* Ag₂AuBa₈Rh (space group P2/m): DFT (r2SCAN) per-atom electron population of the occupied Ba(5p) states 6.0, centre of gravity of the occupied Ba 5p states with respect to the Fermi energy -14.52 eV, per-atom electron population of the occupied Rh(4d) states 9.1, centre of gravity of the occupied Rh 4d states with respect to the Fermi energy -1.91 eV, per-atom electron population of the occupied Ag(4d) states 9.9, centre of gravity of the occupied Ag 4d states with respect to the Fermi energy -5.22 eV
* Al₆BaCu (space group P4/mmm): DFT (r2SCAN) per-atom electron population of the occupied Ba(5p) states 5.9, centre of gravity of the occupied Ba 5p states with respect to the Fermi energy -13.37 eV, per-atom electron population of the occupied Cu(3d) states 9.7, centre of gravity of the occupied Cu 3d states with respect to the Fermi energy -3.98 eV, per-atom electron population of the occupied Al(3p) states 2.3, centre of gravity of the occupied Al 3p states with respect to the Fermi energy -3.11 eV
* CuLaOSe (space group P4/nmm): DFT (r2SCAN) per-atom electron population of the occupied O(2p) states 4.7, occupied O 2p band centre relative to the VBM -3.66 eV, per-atom electron population of the occupied Se(4p) states 4.8, occupied Se 4p band centre relative to the VBM -3.61 eV
* Hf₅Ir₆Zn (space group Immm): DFT (r2SCAN) per-atom electron population of the occupied Hf(5d) states 3.0, centre of gravity of the occupied Hf 5d states with respect to the Fermi energy -3.76 eV, per-atom electron population of the occupied Ir(5d) states 8.0, centre of gravity of the occupied Ir 5d states with respect to the Fermi energy -3.57 eV, per-atom electron population of the occupied Zn(3d) states 9.9, centre of gravity of the occupied Zn 3d states with respect to the Fermi energy -7.63 eV
* La₂Mo₂O₉ (space group P1): DFT (r2SCAN) per-atom electron population of the occupied O(2p) states 4.7, occupied O 2p band centre relative to the VBM -2.24 eV
* AgMgO₈S₂ (space group P-1): DFT (r2SCAN) per-atom electron population of the occupied Ag(4d) states 9.5, occupied Ag 4d band centre relative to the VBM -2.92 eV, per-atom electron population of the occupied S(3p) states 1.2, occupied S 3p band centre relative to the VBM -6.71 eV, per-atom electron population of the occupied O(2p) states 4.9, occupied O 2p band centre relative to the VBM -3.49 eV
* La2Ir4InSn3 (space group P-4m2): DFT (r2SCAN) per-atom electron population of the occupied La(5d) states 2.0, centre of gravity of the occupied La 5d states with respect to the Fermi energy -2.55 eV, per-atom electron population of the occupied La(4f) states 0.2, centre of gravity of the occupied La 4f states with respect to the Fermi energy -1.72 eV, per-atom electron population of the occupied Ir(5d) states 8.2, centre of gravity of the occupied Ir 5d states with respect to the Fermi energy -2.52 eV
* Mo₂O₁₁P₂ (space group P2₁/m): DFT (r2SCAN) per-atom electron population of the occupied Mo(4d) states 3.3, occupied Mo 4d band centre relative to the VBM -4.46 eV, per-atom electron population of the occupied P(3p) states 1.0, occupied P 3p band centre relative to the VBM -5.16 eV, per-atom electron population of the occupied O(2p) states 4.8, occupied O 2p band centre relative to the VBM -2.83 eV
* Ga₄Ir₂LaRu (space group R-3m): DFT (r2SCAN) per-atom electron population of the occupied La(5d) states 2.1, centre of gravity of the occupied La 5d states with respect to the Fermi energy -2.14 eV, per-atom electron population of the occupied La(4f) states 0.1, centre of gravity of the occupied La 4f states with respect to the Fermi energy -1.60 eV, per-atom electron population of the occupied Ru(4d) states 7.5, centre of gravity of the occupied Ru 4d states with respect to the Fermi energy -2.26 eV
* C20H16N6O8S2 (space group P-1): r²SCAN+rVV10 per-atom electron population of the occupied C(2p) states 2.6, occupied C 2p band centre relative to the VBM -5.75 eV, per-atom electron population of the occupied H(1s) states 0.6, occupied H 1s band centre relative to the VBM -7.36 eV, per-atom electron population of the occupied O(2p) states 4.5, occupied O 2p band centre relative to the VBM -3.92 eV
* Bi₂Sb₂Sc₅ (space group Cmce): DFT (r2SCAN) per-atom electron population of the occupied Sb(5s) states 1.6, centre of gravity of the occupied Sb 5s states with respect to the Fermi energy -10.27 eV, per-atom electron population of the occupied Sb(5p) states 3.9, centre of gravity of the occupied Sb 5p states with respect to the Fermi energy -3.57 eV
* K₂O₁₂PdU₃ (space group R-3m): DFT (r2SCAN) per-atom electron population of the occupied U(5f) states 2.4, occupied U 5f band centre relative to the VBM -2.14 eV, per-atom electron population of the occupied O(2p) states 4.6, occupied O 2p band centre relative to the VBM -2.38 eV
* Cu₄Ni₄Zn (space group I4/mmm): DFT (r2SCAN) per-atom electron population of the occupied Ni(3d) states 8.9, centre of gravity of the occupied Ni 3d states with respect to the Fermi energy -1.68 eV, per-atom electron population of the occupied Cu(3d) states 9.8, centre of gravity of the occupied Cu 3d states with respect to the Fermi energy -3.03 eV, per-atom electron population of the occupied Zn(3d) states 10, centre of gravity of the occupied Zn 3d states with respect to the Fermi energy -7.49 eV
* Ba₂Pt₆SiZn (space group R-3m): DFT (r2SCAN) per-atom electron population of the occupied Ba(5p) states 6.0, centre of gravity of the occupied Ba 5p states with respect to the Fermi energy -13.46 eV, per-atom electron population of the occupied Pt(5d) states 9.2, centre of gravity of the occupied Pt 5d states with respect to the Fermi energy -3.02 eV, per-atom electron population of the occupied Zn(3d) states 10, centre of gravity of the occupied Zn 3d states with respect to the Fermi energy -6.98 eV
* Ba₄ClPSe₂ (space group P2/m): r²SCAN+rVV10 per-atom electron population of the occupied Cl(3p) states 5.8, occupied Cl 3p band centre relative to the VBM -5.33 eV
* F₆FeSnTl₂ (space group Pmmn): r²SCAN+U per-atom electron population of the occupied Sn(5s) states 1.6, occupied Sn 5s band centre relative to the VBM -4.70 eV, per-atom electron population of the occupied Sn(5p) states 0.9, occupied Sn 5p band centre relative to the VBM -5.06 eV, per-atom electron population of the occupied F(2p) states 5.7, occupied F 2p band centre relative to the VBM -5.14 eV